DFT results

According to LDA, IrCo2GeSi2 (P4mm) (remark: doubtful: it includes the strain energy of another functional's geometry) has a formation energy of -0.37 eV atom⁻¹. At the PET-OMat-S (machine-learned potential) level, Zn3TeS2 (I212121) shows a formation energy of -0.48 eV atom⁻¹. According to LDA, Y4AsTe3 (Cmmm) has a formation energy of -1.52 eV atom⁻¹. According to LDA, BaPdS2O6 (C2/c) (remark: doubtful: it includes the strain energy of another functional's geometry) has a formation energy of -1.77 eV atom⁻¹. At the PBEsol level, Hf2CuRh intermetallic (P4/mmm) shows a formation energy of -0.47 eV atom⁻¹. At the SevenNet-l3i5 (machine-learned potential) level, Ru2AuAl3 intermetallic (Cmmm) shows a formation energy of -0.64 eV atom⁻¹. At the r²SCAN level, Ti5Cr (Cmmm) shows a formation energy of 0.08 eV atom⁻¹. According to HSE06, SrMgLaIn (P4mm) has a formation energy of -0.33 eV atom⁻¹. At the r²SCAN level, AgGeTaO5 (C2/c) shows a formation energy of -2.07 eV atom⁻¹. At the r2SCAN+SOC level, Li2AgCl3 (lithium silver chloride) (Immm) shows a formation energy of -1.50 eV atom⁻¹. At the HSE06 level, Nb2WMo intermetallic (Fm-3m) shows a formation energy of -0.08 eV atom⁻¹. At the PBEsol level, CsRbAuP (cesium rubidium gold phosphide) (Ama2) shows a formation energy of -0.45 eV atom⁻¹. At the r²SCAN level, Li2Ga2STe3 (C2) shows a formation energy of -0.84 eV atom⁻¹. According to PBEsol, Y2SnAlC (yttrium tin aluminum carbide) (P4/mmm) has a formation energy of -0.55 eV atom⁻¹. According to r2SCAN+rVV10, ZrTi3F8 (zirconium titanium fluoride) (R3m) (remark: doubtful: it includes the strain energy of another functional's geometry) has a formation energy of -3.16 eV atom⁻¹. At the LDA level, KRbZrClI3Br2 (P1) shows a formation energy of -1.84 eV atom⁻¹. According to PBEsol, Sc5InN6 (P-3m1) has a formation energy of -1.71 eV atom⁻¹. At the r2SCAN-L level, PbPtS3Te (P3m1) (remark: doubtful: it includes the strain energy of another functional's geometry) shows a formation energy of -0.21 eV atom⁻¹. At the r²SCAN level, Sn2Se3 (tin selenide) (R-3m) (remark: doubtful: it includes the strain energy of another functional's geometry) shows a formation energy of -0.40 eV atom⁻¹. At the r²SCAN level, Sc4Pt4BiSb3 (scandium platinum bismuth antimonide) (P-43m) shows a formation energy of -1.25 eV atom⁻¹. At the LDA level, WP4 (tungsten phosphide) (C2/m) shows a formation energy of -0.26 eV atom⁻¹. According to PBEsol, Zr3TiO (zirconium titanium oxide) (Pm-3m) has a formation energy of -1.15 eV atom⁻¹. At the rev-vdW-DF2 level, AlInGaBAs4 (Pm) (remark: doubtful: it includes the strain energy of another functional's geometry) shows a formation energy of -0.11 eV atom⁻¹. According to PET-MAD-S 1.6 (machine-learned potential), ScPt2Zn2Ga2 intermetallic (R-3m) has a formation energy of -0.75 eV atom⁻¹. At the PBEsol level, KBaSc2O6 (P4/mmm) shows a formation energy of -2.39 eV atom⁻¹. At the rVV10 level, InSbS3 (Pmn21) shows a formation energy of -0.46 eV atom⁻¹. At the PET-MAD-S 1.6 (machine-learned potential) level, RuRh3 intermetallic (Pmmm) shows a formation energy of 0.04 eV atom⁻¹. According to vdW-DF-C09, AlIrF6 (aluminum iridium fluoride) (R-3) has a formation energy of -2.43 eV atom⁻¹. According to PBEsol, PbHgS2 (lead mercury sulfide) (Pmc21) has a formation energy of -0.27 eV atom⁻¹. According to SCAN+rVV10, Ca2Ge4AsP3 (Pm) (remark: doubtful: it includes the strain energy of another functional's geometry) has a formation energy of -0.46 eV atom⁻¹. According to MACE-MPA-0 (machine-learned potential), Mg6Cu2Pd intermetallic (P-3m1) has a formation energy of -0.18 eV atom⁻¹. According to r2SCAN+SOC, Mo2AlC MAX phase (P63/mmc) has a formation energy of -0.20 eV atom⁻¹.